First-principles data

With r²SCAN, we obtain for Li on Ni's site in amorphous Ni50Zr50 (mean over sites) (remark: not checked against measurements; a learned potential made the glass; only 1 site gave a value; sites were chosen for an easy hop of the host's atom) an attractive interaction energy with a neighbouring Ni vacancy (negative if repulsive) of -0.10 eV and a vacancy-mediated migration barrier into an adjacent Ni vacancy of 0.17 eV.
Calculations on chlorine at an interstitial site (Clᵢ) in TaSi₂ (#180) (most favorable site, Cl coordination: 6 Si + 2 Ta, host Si off-lattice) with r²SCAN yield a net Bader charge of chlorine of -1.12 e and a Cl Bader volume of 15.0 Å3.